First-principles data

PET-OMAD-S+D3(BJ) (machine-learned potential) gives ordered Mg0.2Zn0.8O (R3m) (remark: without LO-TO splitting) a top zone-centre optical mode of 614 cm⁻¹. PBEsol predicts that Ruddlesden–Popper antiperovskite Li7O2Br3 (remark: without LO-TO splitting) has a top zone-centre optical mode of 581 cm⁻¹. HSE06 predicts that RuCuSrGe2 (I-4m2) (remark: without LO-TO splitting) has a top zone-centre optical mode of 241 cm⁻¹. PBEsol predicts that Cs2Al2P2S (C2/m) (+1% biaxial strain in the (001) plane) (remark: without LO-TO splitting) has a top zone-centre optical mode of 422 cm⁻¹. PET-MAD-S 1.6 (machine-learned potential) gives CdAgNaGeSe4 (I-4) (-0.5% axial strain in the [100] direction) (remark: without LO-TO splitting) a top zone-centre optical mode of 265 cm⁻¹. r²SCAN gives Au2AsPO8 (C2) (+1.2% uniaxial strain along [010]) (remark: without LO-TO splitting) a top zone-centre optical mode of 1034 cm⁻¹. PET-OMAD-S (machine-learned potential) predicts that Pd2LaSb (R-3m) (remark: without LO-TO splitting) has a top zone-centre optical mode of 170 cm⁻¹. HSE06 gives InZnSc2 (P4/mmm) (remark: without LO-TO splitting) a top zone-centre optical mode of 227 cm⁻¹. r²SCAN predicts that PbZn3S2Te2 (R3m) (remark: without LO-TO splitting) has a top zone-centre optical mode of 297 cm⁻¹. PBEsol gives Al4GaRhSc (P4/mmm) (remark: without LO-TO splitting) a top zone-centre optical mode of 365 cm⁻¹. PET-OMat-S (machine-learned potential) gives Al2Ga2P3N (R3m) (remark: without LO-TO splitting) a top zone-centre optical mode of 564 cm⁻¹. PET-OMAD-S (machine-learned potential) predicts that TiMo2C3 (I4/mmm) (remark: without LO-TO splitting) has a top zone-centre optical mode of 669 cm⁻¹.